{"compound": "AlSSe3W", "space_group": "Amm2", "method": "SOGGA", "remark": "doubtful: the cell and its end members may not have kept one structure", "energy of mixing from WAlS4 and WAlSe4 in the Cmmm structure [meV/atom]": -22.13}
{"compound": "AlS2Se2W", "space_group": "Cmmm", "method": "r²SCAN+SOC", "remark": "doubtful: the cell and its end members may not have kept one structure", "energy of mixing from WAlS4 and WAlSe4 in the Cmmm structure [meV/atom]": -23.54}
{"compound": "AlS3SeW", "space_group": "Amm2", "method": "SevenNet-l3i5 (machine-learned potential)", "remark": "doubtful: the cell and its end members may not have kept one structure", "energy of mixing from WAlS4 and WAlSe4 in the Cmmm structure [meV/atom]": 20.74}